HSE06 run on HoNiGe₂ in Cmcm, no. 63 finished: magnetic moment per atom = 1.02 μB/atom
r²SCAN run on Pt2Ni3B2 in C2/m finished: shortest interatomic distance = 2.003 Å